Simulation summary

HSE predicts that Sc2RuIn (P4/mmm) (at 4.5 GPa) has a lowest optical phonon at the zone centre (negative if imaginary) of 122.4 cm⁻¹.
GGA-PBEsol gives Ag₂GaBSSe₃ (P1, triclinic) (+2% biaxial strain in the (001) plane) a lowest optical phonon at the zone centre (negative if imaginary) of 35.68 cm⁻¹.
PET-MAD-S 1.6 (machine-learned potential) gives Sn2PbSi5 (Cm) a lowest optical phonon at the zone centre (negative if imaginary) of 52.58 cm⁻¹.
rev-vdW-DF2 gives Pb3SnS2Se2 (Cmmm) a lowest optical phonon at the zone centre (negative if imaginary) of -67.10 cm⁻¹.
BEEF-vdW predicts that Hg₂Zn₃Se₄Te (R3m, rhombohedral) has a lowest optical phonon at the zone centre (negative if imaginary) of 15.60 cm⁻¹.
r²SCAN predicts that AlGa₃S₂Se₄ (Cm, monoclinic) has a lowest optical phonon at the zone centre (negative if imaginary) of 59.08 cm⁻¹.
rigid-ion Morse (force field) gives BaSr4O5 (C2/m) a lowest optical phonon at the zone centre (negative if imaginary) of 78.79 cm⁻¹.
GGA-PBEsol predicts that Ag₂SeO₄ (silver selenate) (Fddd, orthorhombic) has a lowest optical phonon at the zone centre (negative if imaginary) of 22.02 cm⁻¹.